First-principles data

Formula, Space group, Case, Method, Work function φ [eV]
PrAu2In, Fm-3m, (211) surface, DFT-PBEsol, 3.69
Cu9Ag, Pmmm, (015) surface, DFT-r2SCAN, 4.79
tetragonal Pd12GaBi3, P4/mmm, (114) facet, DFT-r2SCAN, 4.55
cubic perovskite BaMoO3, Pm-3m, (110) facet, DFT-r2SCAN, 3.72
tetragonal ThNi2Ge2, I4/mmm, "(102) facet, spin-restricted", DFT-r2SCAN, 3.78
TmPdGa5, P4/mmm, (112) surface, DFT-r2SCAN, 4.33
trigonal Mn2Ga2Si, P-3m1, (01-12) facet, DFT-r2SCAN, 4.48
CaIrO3, Cmcm, (130) surface, DFT-r2SCAN, 3.76